We ran r2SCAN+rVV10 shifted to the HSE06 gap on Rb₃NaTl₂Cl₆ in C2/m and found that its n(589 nm) nearly ⊥ ab is 1.76, its nb(589 nm) is 1.78 and its refractive index at 589 nm for light polarized at 4° to a is 1.78. When SrCu2SiS4 in I222 is calculated with r2SCAN shifted to the HSE06 gap, the refractive index na at 589 nm is 2.60, the nb(589 nm) is 2.57 and the RI at 589 nm (along c) is 2.51. We ran r2SCAN shifted to the HSE06 gap on Fr₂AmO₃ in Cmc2₁ and found that its refractive index na at 589 nm is 1.92, its nb(589 nm) is 2.06 and its RI at 589 nm (along c) is 2.41. We ran r2SCAN shifted to the HSE06 gap on Li₈OsO₆ in P1̄ and found that its refractive index at 589 nm for light polarized at 36° to a is 1.97, its RI at 589 nm (12° from the c axis) is 2.02 and its 589 nm refractive index along an indicatrix axis inclined at 4° to b is 2.56. When LiAg₃Mn₂O₆ in C2/m is calculated with r2SCAN+U shifted to the HSE06 gap, the index of refraction at 589 nm for light polarized perpendicular to the ab-plane is 2.91, the refractive index na at 589 nm is 3.06 and the nb(589 nm) is 3.07. We ran r2SCAN shifted to the HSE06 gap on LiAgF₄ in C2/m and found that its refractive index at 589 nm for light polarized at 34° to a is 1.47, its RI at 589 nm (42° from the c axis) is 1.95 and its nb(589 nm) is 2.02. When C₁₆H₁₅NOS in P1 is calculated with r2SCAN+rVV10 shifted to the HSE06 gap, the RI at 589 nm (63° from the c axis) is 1.61, the 589 nm refractive index along an indicatrix axis inclined at 22° to b is 2.00 and the RI at 589 nm (40° from the c axis) is 2.25. When CeCrTiO6 in P42nm is calculated with r2SCAN+U shifted to the HSE06 gap, the n(E ⊥ c) at 589 nm is 3.33 and the RI at 589 nm (along c) is 2.56. We ran r2SCAN shifted to the HSE06 gap on LiB₆O₉F in Pna2₁ and found that its refractive index na at 589 nm is 1.50, its nb(589 nm) is 1.55 and its RI at 589 nm (along c) is 1.53. When RaPuBr₆ in R3̄ is calculated with r2SCAN+rVV10 shifted to the HSE06 gap, the n(E ⊥ c) at 589 nm is 2.10 and the RI at 589 nm (along c) is 2.26. When Sr₂VO₃(PO₄) in Cm is calculated with r2SCAN shifted to the HSE06 gap, the refractive index at 589 nm for light polarized at 24° to a is 1.74, the RI at 589 nm (35° from the c axis) is 1.78 and the nb(589 nm) is 1.79. When C₁₆H₁₈CdN₁₂O₂S₂ in P1̄ is calculated with r2SCAN+rVV10 shifted to the HSE06 gap, the refractive index at 589 nm for light polarized at 24° to a is 1.70, the 589 nm refractive index along an indicatrix axis inclined at 9° to b is 1.90 and the RI at 589 nm (38° from the c axis) is 1.97. We ran r2SCAN shifted to the HSE06 gap on Ba₃LaZnWReO₁₂ in R3m and found that its n(E ⊥ c) at 589 nm is 2.33 and its RI at 589 nm (along c) is 2.27. We ran r2SCAN shifted to the HSE06 gap on Tl₃CdNp₂O₉ in P3̄m1 and found that its n(E ⊥ c) at 589 nm is 2.67 and its RI at 589 nm (along c) is 2.61. We ran r2SCAN+U shifted to the HSE06 gap on NaNiF₄ in P2₁/c and found that its RI at 589 nm (46° from the c axis) is 1.66, its nb(589 nm) is 1.74 and its refractive index at 589 nm for light polarized at 30° to a is 1.76. We ran r2SCAN+rVV10 shifted to the HSE06 gap on KTlZrS₃ in P2₁/m and found that its n(589 nm) nearly ⊥ ab is 2.76, its nb(589 nm) is 3.09 and its refractive index at 589 nm for light polarized at 4° to a is 3.16.